* HfCr₂(101̄0) surface (P6₃/mmc, #194), thickness t = 4.3 Å: r2SCAN meta-GGA workfunction 3.56 eV
* SnO2, In substituting for Sn in a sheet, 14.3% In: DFT (PBE) workfunction 8.17 eV
* Rh₃Co₂Al₅(100) surface (C2/m, #12), thickness t = 18.0 Å: DFT (PBE) workfunction 4.51 eV
* AuCu₃Sn₄(010) surface (C2/m, #12), thickness t = 10.5 Å: RPBE workfunction 4.05 eV
* TiPtSe3Te (Pm), sheet, 2 layers: rev-vdW-DF2 (remark: doubtful) workfunction 5.09 eV
* Zr₂TiC₃(001) surface (Immm, #71), thickness t = 14.6 Å: DFT (PBEsol) workfunction 3.28 eV
* Ta₃CN₂(010) surface (Amm2, #38), thickness t = 4.6 Å: RPBE workfunction 3.91 eV
* hexagonal CrSi₂(0001) surface, thickness t = 8.4 Å: DFT (PBEsol) workfunction 4.29 eV [experiment: CrSi2 (P6222): work function 3.9 eV (approximate mid-value of reported values)]